First-principles data

compound  system  method  remark  core-level Ni 2p3/2 binding-energy shift (relative to the substrate's own line) [eV]
bare NiSi(010), in the setting Pnma, whose b is the shortest axis  surface Ni atom (bonded to 4 Si, and to Cl and Ta of the adsorbate; 0.3 Å above the adsorbate-free surface's top heavy atom) beside intact adsorbed TaCl5, coverage 0.89 per nm²  RPBE ΔSCF on r²SCAN+rVV10 geometries  its lab check passed, but had no case like this; the thin slab distorts; the surface is metastable, as it has a lower form; at best metastable, as a reacted form is lower  -0.56